First-principles data

At the r2SCAN+rVV10 level, vacancy-compensated In-doped rocksalt ZnO (In on 12.5% and vacancies on 6.25% of all cation sites) (zero pressure, one Zn39In6O48 SQS) shows a mean Bader charge of Zn of 1.33 e, a mean Bader charge of In of 1.92 e and a mean Bader charge of O of -1.32 e.
At the r2SCAN+rVV10 level, Zn-Sn co-doped wurtzite GaN with 16.7% Zn and 16.7% Sn on the cation sites (zero pressure, one Ga32Zn8Sn8N48 SQS) shows a mean Bader charge of Zn of 1.11 e.
At the r2SCAN+rVV10 level, layered hexagonal (held flat) ZnO with Cd on 8.33% of the cation sites (clamped to the wurtzite phase's (0001) plane at -1% biaxial strain, one quasi-random Zn44Cd4O48 cell) shows a mean Bader charge of Zn of 1.30 e, a mean Bader charge of Cd of 1.23 e and a mean Bader charge of O of -1.30 e.
According to r2SCAN+rVV10, cubic zinc-blende ZnO with 16.7% of the cations substituted by Mn (zero pressure, one Zn40Mn8O48 SQS) (remark: an electronic state is unsure) has a mean Bader charge of Zn of 1.28 e, a mean Bader charge of Mn of 1.43 e and a mean Bader charge of O of -1.30 e.